Compound	Symmetry	Method	Average electron effective mass [m₀]
orthorhombic antimony selenide bromide (SbSeBr)	Pnma	r2SCAN+D4	0.39
Ag2ZnTeI2	P3m1	r2SCAN+rVV10	0.17
Ga5Sn2As7I2	Imm2	r2SCAN+rVV10	0.13
rhombohedral ScIn(BO₃)₂	R3̄	r2SCAN	0.75